Simulation summary

Sc3Nb2Bi3 [P63/mcm]
functional: HSE
calculated band gap: 0.00 eV

Hf5GaGe3 (10-10) surface [P63/mcm], alternative slab cut
functional: r²SCAN
surface formation energy: 1.81 J/m²

La2AlO3N [I4mm]
functional: HSE
calculated band gap: 2.20 eV

rhombohedral Ca3SiO5
functional: r²SCAN
E_form: -3.25 eV per atom
observed: formation enthalpy = -700.6 kcal/mol (hatrurite)